{"formula": "Hg3Cd2S2Se3", "sg": "Cm", "xc": "r2SCAN", "energy relative to the composition-weighted average of Cd5S2Se3 and Hg5S2Se3 in their Cm forms [meV per atom]": 4.151}